DFT-PBE run on HfGeSi2O8 (space group P3m1), at 4.5 GPa finished: orientationally averaged effective hole mass (harmonic average) = 1.734 m_e